niobium chromium nitride Nb₃Cr₃N (Fd3̄m, no. 227), Cu at infinite dilution
functional: r²SCAN
remark: it replaces Cr
ΔH_soln (at solute saturation): 0.25 eV
relaxation volume ΔV_rel: -0.1 Å³ per solute atom

zinc-blende SiGe (F-43m), vacancy of Ge next to interstitial H, an ordered alloy
functional: r²SCAN
remark: v_Ge–H_i(-2) can rearrange into a lower defect; v_Ge(-1) can rearrange into a lower defect
binding energy ((V(Ge)-Hᵢ)²⁻ from V(Ge)⁻ + Hᵢ⁻, energy cost of separating the pair): 1.79 eV

Na5Nd4Si4O16F (I-4), Zr on Nd's site, in the growth that favours it most
functional: r2SCAN with HSE06 band edges
remark: further charges may be stable
E_f(q = +1, EF = E_VBM): -3.51 eV
E_f(q = 0, EF = E_VBM): 1.79 eV
E_f(q = -1, EF = E_VBM): 8.79 eV

La₄SiO₈ (Pnma, no. 62), vacancy on the oxygen sublattice, Wyckoff position 8d at (0.0, 0.51, 0.26)
functional: r2SCAN with HSE06 band edges
transition level ε(-/2-) measured from the VBM: 5.41 eV
transition level ε(-/2-) measured down from the CBM: 0.29 eV

titanium gallium carbide Ti₃GaC (Cmcm, no. 63), (001) slab, TiGa termination above Ti and, on the other side, Ti termination above C
functional: r²SCAN
average surface energy: 2.28 J/m2
mean tensile surface stress τ (in-plane average): 2.5 N/m

Gd2Re3B6 (C2/c), (001) surface, ending in half a plane of Re over Gd
functional: r²SCAN
sphere-integrated magnetic moment of the topmost gadolinium atoms: 7.07 μ_B

Au-In-Ga compound Au₂InGa₂ (P6₃/mmc, no. 194), (101̄1) slab, Ga termination above InGa
functional: r²SCAN
surface energy σ: 0.89 J/m2

tantalum nickel sulfide Ta₂Ni₃S₈ (Pbam, no. 55), interstitial hydrogen, optimal growth conditions for forming the defect
functional: r2SCAN with HSE06 band edges
remark: further charges may be stable
formation energy with the Fermi level at midgap: 0.81 eV

mercury cadmium oxide HgCdO₂ (C2/m, no. 12), substitutional lanthanum on the mercury site, atomic chemical potentials pinned by the products of host decomposition
functional: r2SCAN with HSE06 band edges
remark: The perfect crystal gains by a distortion that a defect or a carrier set off in the larger supercell, so it is probably unstable at 0 K, and these numbers are for the undistorted form
formation energy with the Fermi level at midgap: 2.34 eV

strontium zinc nitride SrZn₂N₂ (P3̄m1, no. 164), (101̄0) slab, a half layer of Sr termination above ZnN
functional: r²SCAN
remark: The ionisation energy lies outside the usual range, so it may be wrong
surface energy σ: 0.95 J/m2

gallium aluminum oxide Ga₃AlO₆ (R3̄, no. 148), substitutional silicon on the aluminum site, optimal growth conditions for forming the defect
functional: r2SCAN with HSE06 band edges
remark: further charges may be stable
formation energy with the Fermi level at midgap: 0.00 eV

scandium cobalt aluminum germanide Sc₂CoAl₄Ge₂ (I4/mmm, no. 139), (101) slab, Al termination above Ge
functional: r²SCAN
surface energy σ: 1.54 J/m2

rock-salt BaO (Fm-3m), interstitial Ba
functional: r2SCAN with HSE06 band edges
remark: further charges may be stable
transition level ε(+/0) measured from the VBM: 3.32 eV
transition level ε(+/0) measured down from the CBM: 0.00 eV

DyAsTe (Pnma), (102) surface, ending in As over Te, from the bulk band edges
functional: HSE06
remark: 4f levels left out
IP: 5.19 eV

Pt-In compound Pt₃In₇ (Im3̄m, no. 229), (100) slab, PtIn₄ termination above 2 In and, on the other side, Pt₄In₄ termination above PtIn₄
functional: r²SCAN
average surface energy: 1.15 J/m2
mean tensile surface stress τ (in-plane average): 0.1 N/m

NiPd3 (P4/mmm), (100) surface, ending in half a plane of NiPd over 2 Pd
functional: r²SCAN
direction-averaged surface stress (tensile positive): 1.5 N/m